At the r²SCAN, from the Fermi surface level, Ti2VRh5 (Pbam) shows an average unscreened plasma frequency of 2.92 eV.
At the r²SCAN+rVV10 level, maslovite (BiPtTe) shows an average volume per atom of 25.0 Å³ per atom.
At the PBEsol level, In2AsSe (P4/mmm) shows a B_0 of 68 GPa.
According to HSE06, RaZn(CO3)2 (R-3) has a calculated VBM–CBM gap of 5.22 eV.
At the the study of a defect (r²SCAN+rVV10, against HSE06's band edges) level, Cl_{As} in Bi4As2S3 (P-3m1) shows a defect formation energy for a midgap Fermi level, minimized over the allowed atomic chemical potentials of -0.33 eV.
According to r²SCAN+rVV10, ZrPt6Sn (P4/mmm) has a B_0 of 237 GPa.
According to r2SCAN, Y3Sc (P63/mmc) has a maximum local moment m_max of 0.56 μB, a spontaneous magnetization of 0.26 T, an absolute value of the spin polarization at E_F of 4 % and an energetic preference for ferromagnetism over the lowest-lying alternative ordering of 8 meV per magnetic atom.
According to r2SCAN, C_{i} in Ba4AlSi3 (Pmm2) has a relaxation volume of one C interstitial of 17.2 Å3 and a total magnetic moment of the cell with one extra C atom relative to the pristine cell of 0.16 μB.
According to r2SCAN, Zr4MoZn3 (Im-3m) has an enthalpy of formation of -0.23 eV atom⁻¹.
At the r²SCAN+rVV10 level, C6H4N2S4 (P21/c) shows a B_0 of 13 GPa.
According to r2SCAN, Ti5Bi4 (I4/m) has a maximum local moment m_max of 1.13 μB, a spontaneous magnetization of 0.30 T, an absolute value of the spin polarization at E_F of 6 % and an energetic preference for ferromagnetism over the lowest-lying alternative ordering of 7 meV per magnetic atom.
According to r2SCAN, ZrZn2Ga(001) (P4/mmm) has a H2O adsorption energy ΔE_ads in the molecular state from r2SCAN of -0.90 eV.
According to r2SCAN, CdIn4P4S (R3m) has an enthalpy of formation of -0.46 eV atom⁻¹.
According to r2SCAN, RbNbOI4 (C2) has a total magnetic moment per atom of 0.00 μB per atom.
At the PBEsol level, Hf5Ge3(10-10) (P63/mcm) shows a surface energy σ of 2.02 J/m².
At the r²SCAN+U level, Co3In2O8 (C2/m) shows a mass density of 6.53 g/cc and a signed distance to the hull of all other phases (positive above) of 44 meV per atom.